Computed values

Formula & Symmetry & Case & experiment & Method & Remark & Energy of formation [eV/atom] \\
\hline
BaSrCa₂Se₈ & P422 & - & - & SCAN & doubtful: it includes the strain energy of another functional's geometry & -1.51 \\
Sc₂NiAlO₆ & R3 & - & - & AM05 & doubtful: it includes the strain energy of another functional's geometry & -2.65 \\
SnGe4S5 & C2/m & - & - & SevenNet-l3i5 (machine-learned potential) & - & -0.23 \\
MgAg₆Al & P4/mmm & - & - & SevenNet-l3i5 (machine-learned potential) & - & -0.11 \\
Co2Pt7 & P-31m & - & - & GGA-PBEsol & - & -0.04 \\
CsHgZn₃As₃ & Pmm2 & - & - & r²SCAN & - & -0.27 \\
In₂Ga₃As₄Sb & R3m & - & - & WC & doubtful: it includes the strain energy of another functional's geometry & -0.21 \\
HgCoS₂ & R3̄m & - & - & LDA & - & -0.45 \\
FeGaSn & Pmmm & - & - & MACE-MPA-0 (machine-learned potential) & not the ground state & 0.02 \\
Y₂Zn₂Pb & P4/mbm & - & - & HSE & - & -0.51 \\
Ti2ZrS2Se4 & P3m1 & - & - & HSE06+D3(BJ) & doubtful: it includes the strain energy of another functional's geometry & -1.28 \\
Mg3Pd3P4 & P-43m & - & - & r2SCAN+rVV10 & doubtful: it includes the strain energy of another functional's geometry & -0.39 \\
YAuZn₂Ge & I4mm & - & - & vdW-DF-cx & - & -0.56 \\
Cd₂Hg₃Te₅ & I4̄m2 & - & - & GGA-PBEsol & - & -0.23 \\
In₃Ga₂N₅ & I4̄m2 & - & - & LDA & doubtful: it includes the strain energy of another functional's geometry & -0.52 \\
GdSH & P6̄m2 & - & - & MACE-MPA-0 (machine-learned potential) & - & -1.57 \\
CoPd & Pm3̄m & - & - & GGA-PBEsol & - & 0.21 \\
AgCuPdSn & Pmmm & - & - & SG4 & - & -0.21 \\
Zn₃WN₄ & I4̄2m & - & - & RPA@r2SCAN & doubtful: it includes the strain energy of another functional's geometry & -0.30 \\
LiC₁₂ & - & nanosheet & - & r²SCAN & - & -0.12 \\
V2Mo5 & C2/m & - & - & HSE & - & -0.13 \\
Ge₅Si₄C₃ & Pm & - & - & PET-OMat-S (machine-learned potential) & - & 0.39 \\
BiAsO₄ & I4₁/amd & - & BiAsO4 (phase not stated): formation enthalpy -795.21 kJ/mol (298.15 K) & r²SCAN & - & -1.45 \\
Ba2CuO2F2 & I4/mmm & - & - & WC & doubtful: it includes the strain energy of another functional's geometry & -2.78 \\